Computed values

According to optB88-vdW//rev-vdW-DF2, an adlayer of atomic N on Si-terminated MnP-type RhSi(011) (axes b < a < c) (1.58 nm² cell) (remark: not checked against measurements; the surface itself rearranges; at best metastable in rev-vdW-DF2; lies above a mixture of thinner and denser layers in rev-vdW-DF2; the program warned about an electronic state) has an adsorbate formation energy averaged over the layer, 13.3 nm⁻², with the chemical potential set by N2(g) of 0.64 eV.

At the r2SCAN+rVV10 level, the reaction BCl3 → BCl2* + Cl* (dissociative adsorption) on bare Cu(111) (0.88 nm² cell) shows a TS bond length of the B–Cl bond that is cleaved of 2.22 angstrom and a lower-bound estimate of the transition structure's imaginary frequency of 192 cm⁻¹.

According to RPBE on r2SCAN geometries, Ti-site Ag in amorphous Ti42Si8N50 (mean over sites) (remark: not checked against measurements; a learned potential made the glass; some hops differ from the host atom's; other atoms move most in some hops; sites were chosen for an easy hop of the host's atom) has a vacancy-hop activation energy relative to Ti self-diffusion (migration barrier difference minus binding energy) of -0.64 eV.

At the rev-vdW-DF2 level, CH3CNCH3 adsorbed on the Al-terminated θ-CuAl2(001) surface shows a q_Bader(ads) of -1.77 e, an adsorption-induced work function change at a coverage of one adsorbate per 1.46 nm² of -0.17 eV and an ω_max of the adsorbate (harmonic) of 2989 cm⁻¹.

At the r²SCAN level, a H interstitial defect (H(i)) in bromellite (BeO) (charge +1) (remark: such values missed their lab check, which had only other elements) shows a Be 1s initial-state CLS (binding-energy scale, perfect-crystal reference) of one atom at a distance of 1.8 Å from the defect centre of 1.17 eV, a Be 1s core-electron binding energy shift ΔCEBE referenced to defect-free bulk (initial-state model, mean of 3 atoms at a distance of 2.1 Å from the defect centre) of 0.69 eV, a Be 1s initial-state CLS (binding-energy scale, perfect-crystal reference) of one atom at a distance of 2.8 Å from the defect centre of 0.62 eV, a Be 1s initial-state CLS (binding-energy scale, perfect-crystal reference) of one atom at a distance of 3.6 Å from the defect centre of 0.88 eV and a Be 1s initial-state CLS (binding-energy scale, perfect-crystal reference) of one atom at a distance of 5.3 Å from the defect centre of 0.92 eV.

According to rev-vdW-DF2, one lead atom on an unsupported 1H-phase TaS2 monolayer with one sulfur vacancy on the upper side (at the transition state for passing through) has a height above the mid-plane of the sheet of -1.54 angstrom, a Q_B(Pb) of 0.67 e, a Hirshfeld moment on Pb of 0.00 μ_B, a net spin magnetization of 0 μ_B, a d_min(Pb–S) of 2.49 angstrom and a d_min(Pb–Ta) of 2.93 angstrom.

According to rev-vdW-DF2//r2SCAN+rVV10, the reaction H* + H* → H2(g) (recombinative desorption) at neighbouring atoms of two dimers in one row (Ge-H and Sn-H) on otherwise clean Ge(001)-2×1 (2.56 nm² cell) (remark: not checked against measurements) has an overall reaction energy, products separated of 0.29 eV, a reaction energy with products still adsorbed of 0.32 eV and a desorption energy of the gaseous product of -0.03 eV.

At the RPBE//r2SCAN+rVV10 level, the reaction HCl(g) → HCl(surface, split or whole) on hydroxylated anatase TiO2(001), with 4.7 terminal OH per nm², after adsorbing 4.7 HCl per nm² (1.28 nm² cell) (remark: not checked against measurements) shows a mean energy change of the reaction on going from zero to this coverage of -0.25 eV and a coverage-averaged reaction energy, 3.1 nm⁻² → this coverage of -0.12 eV.

At the rev-vdW-DF2 level, an atomic I adlayer on Si-terminated TiSi(210) (b < c < a) (0.97 nm² cell) shows a work function for an areal density of 5.1 adsorbates per nm² of 5.06 eV, a mean Bader charge per adsorbate at 5.1 per nm² of -0.42 e, a work function for an areal density of 6.2 adsorbates per nm² of 4.95 eV, a mean Bader charge per adsorbate at 6.2 per nm² of -0.41 e, a work function for an areal density of 7.2 adsorbates per nm² of 4.98 eV and a mean Bader charge per adsorbate at 7.2 per nm² of -0.39 e.

At the PBE0-D3(BJ)//ωB97X-D3(BJ) level, the gas-phase dissociation Ga(CH2tBu)Cl2 → Ga(CH2tBu)Cl + Cl (remark: not checked against measurements) shows a D_0 of 4.30 eV.

According to ωB97X-D3(BJ), the precursor complex in the gas-phase ligand metathesis of MoO2Cl2 with BH3 giving MoH(O)2Cl and BH2Cl (singlet) has a Mo–Cl distance (bond broken in the reaction) of 2.28 angstrom, a Mayer bond order of the Mo–Cl bond broken in the reaction of 1.07, a B–H distance (bond broken in the reaction) of 1.39 angstrom, a Mayer bond order of the B–H bond broken in the reaction of 0.42, a d(Mo–H) for the bond formed by the reaction of 1.82 angstrom and a MBO of the Mo–H bond that forms in the reaction of 0.52.

According to GGA-PBEsol, diffusion of host Ti atoms along the [1-210](10-12) STGB of HCP titanium (remark: the same calculation in r2SCAN missed its lab check; not relaxed in its magnetic state) has a Q along [10-1-1] (formation + migration) of 1.89 eV and a change in diffusion activation energy from bulk to boundary (direction of lowest activation energy) of -0.93 eV.